DFT results

DFT-r2SCAN gives LaCuGeF in P4/nmm an optical absorption per unit volume of a small spherical particle in water between 400 and 700 nm of 14 μm²/μm³ and an optical absorption per unit volume of a small spherical particle in water between 700 and 1350 nm of 8.3 μm²/μm³.

DFT-r2SCAN gives Ca3Ag6Sn5 in Immm an optical absorption per unit volume of a small spherical particle in water between 400 and 700 nm of 14 μm²/μm³ and an optical absorption per unit volume of a small spherical particle in water between 700 and 1350 nm of 6.3 μm²/μm³.

DFT-r2SCAN gives TbPdSn in Pnma an optical absorption per unit volume of a small spherical particle in water between 400 and 700 nm of 18 μm²/μm³ and an optical absorption per unit volume of a small spherical particle in water between 700 and 1350 nm of 7.4 μm²/μm³.

DFT-r2SCAN gives NiAs-type CoSb in P63/mmc an optical absorption per unit volume of a small spherical particle in water between 400 and 700 nm of 16 μm²/μm³ and an optical absorption per unit volume of a small spherical particle in water between 700 and 1350 nm of 5.6 μm²/μm³.

DFT-r2SCAN predicts that Ag3F in P21/m has an optical absorption per unit volume of a small spherical particle in water between 400 and 700 nm of 40 μm²/μm³ and an optical absorption per unit volume of a small spherical particle in water between 700 and 1350 nm of 5.7 μm²/μm³.

DFT-r2SCAN gives Ca3Rh2Ga4 in C2/m an optical absorption per unit volume of a small spherical particle in water between 400 and 700 nm of 22 μm²/μm³ and an optical absorption per unit volume of a small spherical particle in water between 700 and 1350 nm of 5.7 μm²/μm³.

DFT-r2SCAN predicts that TiTaMoCo in F-43m has an optical absorption per unit volume of a small spherical particle in water between 400 and 700 nm of 8.0 μm²/μm³ and an optical absorption per unit volume of a small spherical particle in water between 700 and 1350 nm of 3.3 μm²/μm³.

DFT-r2SCAN predicts that MgMn2Ga2 in P4/mbm has an optical absorption per unit volume of a small spherical particle in water between 400 and 700 nm of 18 μm²/μm³ and an optical absorption per unit volume of a small spherical particle in water between 700 and 1350 nm of 3.8 μm²/μm³.

DFT-r2SCAN gives Ta2NiGe in P21/m an optical absorption per unit volume of a small spherical particle in water between 400 and 700 nm of 13 μm²/μm³ and an optical absorption per unit volume of a small spherical particle in water between 700 and 1350 nm of 5.5 μm²/μm³.

DFT-r2SCAN gives NiBiAs in P21/c an optical absorption per unit volume of a small spherical particle in water between 400 and 700 nm of 10 μm²/μm³ and an optical absorption per unit volume of a small spherical particle in water between 700 and 1350 nm of 4.1 μm²/μm³.

DFT-r2SCAN gives Zr10RhSb5 in I422 an optical absorption per unit volume of a small spherical particle in water between 400 and 700 nm of 17 μm²/μm³ and an optical absorption per unit volume of a small spherical particle in water between 700 and 1350 nm of 5.3 μm²/μm³.

DFT-r2SCAN predicts that CaLaGe2 in Amm2 has an optical absorption per unit volume of a small spherical particle in water between 400 and 700 nm of 11 μm²/μm³ and an optical absorption per unit volume of a small spherical particle in water between 700 and 1350 nm of 7.2 μm²/μm³.

DFT-r2SCAN predicts that PdAu2 in R-3m has an optical absorption per unit volume of a small spherical particle in water between 400 and 700 nm of 22 μm²/μm³ and an optical absorption per unit volume of a small spherical particle in water between 700 and 1350 nm of 4.1 μm²/μm³.

DFT-r2SCAN gives BaNiSi in Pnma an optical absorption per unit volume of a small spherical particle in water between 400 and 700 nm of 24 μm²/μm³ and an optical absorption per unit volume of a small spherical particle in water between 700 and 1350 nm of 7.9 μm²/μm³.

DFT-r2SCAN predicts that Ag3Au4Ga in I4/mmm has an optical absorption per unit volume of a small spherical particle in water between 400 and 700 nm of 26 μm²/μm³ and an optical absorption per unit volume of a small spherical particle in water between 700 and 1350 nm of 1.5 μm²/μm³.

DFT-r2SCAN gives W3Rh5 in Amm2 an optical absorption per unit volume of a small spherical particle in water between 400 and 700 nm of 7.5 μm²/μm³ and an optical absorption per unit volume of a small spherical particle in water between 700 and 1350 nm of 3.2 μm²/μm³.

DFT-r2SCAN predicts that L21 Co2FeAl has an optical absorption per unit volume of a small spherical particle in water between 400 and 700 nm of 12 μm²/μm³ and an optical absorption per unit volume of a small spherical particle in water between 700 and 1350 nm of 6.7 μm²/μm³.

DFT-r2SCAN predicts that Rh2ZrSn in I4/mmm has an optical absorption per unit volume of a small spherical particle in water between 400 and 700 nm of 9.6 μm²/μm³ and an optical absorption per unit volume of a small spherical particle in water between 700 and 1350 nm of 3.5 μm²/μm³.

DFT-r2SCAN predicts that CaY2Au2 in P4/mbm has an optical absorption per unit volume of a small spherical particle in water between 400 and 700 nm of 38 μm²/μm³ and an optical absorption per unit volume of a small spherical particle in water between 700 and 1350 nm of 5.9 μm²/μm³.

r²SCAN+rVV10 gives Ba2In2Bi2P in C2/m an optical absorption per unit volume of a small spherical particle in water between 400 and 700 nm of 21 μm²/μm³ and an optical absorption per unit volume of a small spherical particle in water between 700 and 1350 nm of 5.1 μm²/μm³.

DFT-r2SCAN gives NiAl2 in I4/mcm an optical absorption per unit volume of a small spherical particle in water between 400 and 700 nm of 17 μm²/μm³ and an optical absorption per unit volume of a small spherical particle in water between 700 and 1350 nm of 3.3 μm²/μm³.

DFT-r2SCAN gives Y2AuAl2 in P4/mbm an optical absorption per unit volume of a small spherical particle in water between 400 and 700 nm of 16 μm²/μm³ and an optical absorption per unit volume of a small spherical particle in water between 700 and 1350 nm of 6.1 μm²/μm³.

DFT-r2SCAN gives Ag4TeS4 in I4/m an optical absorption per unit volume of a small spherical particle in water between 400 and 700 nm of 11 μm²/μm³ and an optical absorption per unit volume of a small spherical particle in water between 700 and 1350 nm of 18 μm²/μm³.

DFT-r2SCAN predicts that Pt4GaAl3 in R3 has an optical absorption per unit volume of a small spherical particle in water between 400 and 700 nm of 13 μm²/μm³ and an optical absorption per unit volume of a small spherical particle in water between 700 and 1350 nm of 3.1 μm²/μm³.